Computed values

Task: estimate the r²SCAN+rVV10 result for a free-standing HfO₂ slab (parent phase: tetragonal P42/nmc, orientation: (001), cation layers: 6) (pristine surface, indexed using lattice parameters 3.6, 3.6 and 5.2 Å) (remark: not checked against measurements; the k-mesh can miss a band edge).
Answer: average ionization potential of the two surfaces 7.68 eV, electron affinity E_vac − E_C (avg. of both sides) 3.45 eV and calculated VBM–CBM gap (counting any surface states) 4.2 eV

Task: estimate the r²SCAN+rVV10 result for a freestanding Hf₀.₅Zr₀.₅O₂ membrane with (001) faces and 6 cation layers, derived from the polar oIII polymorph (Pca2_1) (polar axis c, Hf and Zr in alternate planes, at +3% biaxial strain, with 1 × (OH⁻ added on the positive face and H⁺ added on the negative face) per 28 Å² cell) (remark: not checked against measurements; sensitive to the arrangement of H; the k-mesh can miss a band edge).
Answer: ionisation energy E_I on the P+ side 6.85 eV, ionisation energy I of the surface with negative bound charge 6.15 eV, electron affinity (positive polarization face) 2.89 eV, EA (negative polar face) 2.18 eV and calculated VBM–CBM gap (counting any surface states) 4.0 eV

Task: estimate the r²SCAN+rVV10 result for a free-standing (-101) film of 16 cation layers cut from monoclinic (P21/c) ZrO2 (bare) (remark: the same calculation in HSE06 missed its lab check; the k-mesh can miss a band edge).
Answer: ionisation energy from the bulk band edge (mean of both faces) 6.55 eV